- gas-phase reaction MoF5 + NH3 → MoF4(NH2) + HF: ωB97M(2)//PBE0-D3(BJ) (remark: not checked against measurements; the reactants first form a complex; the barrier from the reactants' complex may be much higher) enthalpy of activation at 298 K (one step, relative to separated reactants) -2.8 kJ mol⁻¹
- gas-phase reaction Al(CH3CH(CH3)O)(C2H5)2 → Al(C2H5)2(CH3) + CH3CHO: r2SCAN+rVV10//PBE0-D3(BJ) (remark: the same calculation in ωB97M-V missed its lab check on main-group barriers; the saddle lies below the separated products) activation enthalpy at 298 K (one step) 136.4 kJ mol⁻¹
- gas-phase reaction Ge(Me-amd)2 + H2O → Ge(OH)(Me-amd) + HMe-amd, Me-amd: N,N'-dimethylacetamidinato: PBE0-D3(BJ) (remark: not checked against measurements; the barrier from the reactants' complex may be much higher) enthalpy of activation at 298 K (one step, relative to separated reactants) 47.3 kJ mol⁻¹, ΔS^‡ of the elementary step at 298 K and 1 bar, vs. separated reactants -176 J/(mol K)
- the gas-phase oxidative addition Co(CO)2(NO) + NH3 → CoH(NH2)(CO)2(NO): r2SCAN-D4//ωB97X-D3(BJ) (remark: the same calculation in ωB97M-V missed its lab check on activation energies; spin-contaminated) H(TS) − H(separated reactants) at 298 K on the singlet (S = 0) surface 97.1 kJ mol⁻¹
- gas-phase reaction SiCl3OC(CH3)(CHC(CH3)(O)) → CH3C(O)CHCCH2 + SiCl3OH: r2SCAN+rVV10//PBE0-D3(BJ) (remark: the same calculation in ωB97M-V missed its lab check on main-group barriers) activation enthalpy at 298 K (one step) 298.5 kJ mol⁻¹
- gas-phase reaction SiI2(CH3)2 → SiI2CH2 + CH4: optB88-vdW//PBE0-D3(BJ) (remark: the same calculation in ωB97M-V missed its lab check on main-group barriers) activation enthalpy at 298 K (one step) 353.5 kJ mol⁻¹
- homogeneous gas-phase protolytic reaction between Rh(CH2CHCH2)(CO)2 and N2H4 producing Rh(NH2NH)(CO)2 and CH3CHCH2: CCSD(T)//ωB97X-D3(BJ) (remark: the same calculation in ωB97M-V missed its lab check on activation energies; its basis overbinds saddles with such heavy atoms, so the barrier is probably too low) H(TS) − H(separated reactants) at 298 K on the singlet (S = 0) surface 73.6 kJ mol⁻¹
- gas-phase reaction CH3C(O)OH + Si(O)(OSiH3)3 → CH2C(O)OH + Si(OH)(OSiH3)3, second reactant: a molecular model of a non-bridging oxygen, which is an Si-O radical; surface modeled: silica: ωB97M-V//ωB97X-D3(BJ) (remark: not checked against measurements) 298 K activation enthalpy for the doublet channel measured from the separated-reactant asymptote -14.8 kJ mol⁻¹